First-principles data

A Si atom (in H8NSi3; bonded to 3 H and N; one of 2 alike) of reacted trisilylamine (split into ClH8NSi3 (with Cl from the slab, with no bond to the surface) and H (on Ge)) on (2×1)-reconstructed Si<sub>0.5</sub>Ge<sub>0.5</sub>(100) with each dimer atom capped by a single Cl (coverage 0.82 per nm²) was studied in r2SCAN+rVV10 (remark: one random arrangement of the alloy; other products may be lower), where its interatomic distance between bonded Si and H atoms equals 1.48 angstrom, its interatomic distance between bonded Si and N atoms equals 1.74 angstrom and its vertical position with respect to the top non-H surface atom prior to adsorption equals 2.7 angstrom.
Within r2SCAN+rVV10, a Si atom (in SiH3; bonded to 3 H, and to Ge of the surface) of the adsorbed product of the step SiH3(NiPr2) → SiH3* + NiPr2* on bare Ge(100) p(2×2) surface with tilted dimers (coverage 0.78 per nm²) (remark: the product may have lower forms) is found to have an interatomic distance between bonded Si and H atoms of 1.49 angstrom, an interatomic distance of the Si-Ge bond (adsorbate to substrate) of 2.38 angstrom and a vertical position with respect to the top non-H surface atom prior to adsorption of 1.7 angstrom.
A Si atom (bonded to H, and to 3 W of the surface) of intact adsorbed SiH4 on adsorbate-free W (110) facet (coverage 0.88 per nm²) was studied in r2SCAN+rVV10 (remark: partly dissociated, with a bond stretched by over 18%; at best metastable, as a reacted form is lower), where its interatomic distance between bonded Si and H atoms equals 1.48 angstrom, its shortest Si(adsorbate)–W(surface) bond length equals 2.51 angstrom, its longest adsorbate–surface Si–W bond equals 2.59 angstrom and its vertical position with respect to the top non-H surface atom prior to adsorption equals 1.9 angstrom.